Simulation summary

cubic Fe3Ru4Ga (Im-3m) by r²SCAN -> bulk elastic modulus 232 GPa
orthorhombic LaY2GaO6 (Cmc21) by r²SCAN -> E_form -3.40 eV atom⁻¹